Simulation summary

RPBE//r²SCAN+rVV10 predicts that the reaction O-H* + Ir(EtCp)(cod) → O-Ir(cod)* + EtCpH (first ligand exchange; cod = 1,5-cyclooctadiene) on OH-terminated α-cristobalite SiO2(101), 4.9 single SiOH/nm² (1.63 nm² supercell) (remark: not checked against measurements) has an E_ads of the unreacted molecule (negative = bound) of 0.38 eV, a reaction energy from separated reactants to separated products of 1.53 eV, a reaction energy at the most stable site found, from separated reactants to separated products of 1.08 eV, a ΔE_rxn from the separated reactants to the adsorbed products, prior to desorption of 1.48 eV and an energy required to desorb the gaseous product of 0.05 eV. HSE06-D3(BJ)//r²SCAN+rVV10 gives the reaction SiCl2(g) + H* → SiHCl2* (insertion in a surface bond) at a surface Si atom that is rebonded to a step on hydrogen-covered silicon (001)-2×1 surface containing rebonded SB steps (4.73 nm² supercell) (remark: not checked against measurements) an E_ads of the unreacted molecule (negative = bound) of -1.00 eV and a product energy referenced to the separated reactants of -2.21 eV.